Simulation summary

compound	case	theory	remark	result
an N dangling bond (backed by three Ga) near the interface of SiO2 on the polar faces of GaN	0.9 Å into the GaN from interface 2, the N face, (000-1), of GaN against SiO2, total charge 0, reaction: N-H + H′2 → N-H′ + HH′	RPBE + transition-state theory with a kT/h prefactor	one path at one site in one model; not checked against measurements	log10 k_f (k_f in s⁻¹, ZPE-corrected) at 125 °C -20.8; log10 k_f (k_f in s⁻¹, ZPE-corrected) at 400 °C -6.8; log10(k_reverse [s⁻¹]) at 125 °C, incl. ZPE -20.8; log10(k_reverse [s⁻¹]) at 400 °C, incl. ZPE -6.8
reaction Rh(CH2CHCHCH2)Cp(g) + 9 HCOOH(g) → Rh(s) + 18 CO(g) + 29/2 H2(g)	-	optB88-vdW//rev-vdW-DF2	this method missed its lab check, putting depositions too far uphill	electronic energy change of the reaction, ΔE 19.32 eV; Δ_rG at 200 °C, p_i = 1 bar for every gas 0.70 eV; Δ_rG at 300 °C, p_i = 1 bar for every gas -2.41 eV; Δ_rG at 400 °C, p_i = 1 bar for every gas -5.53 eV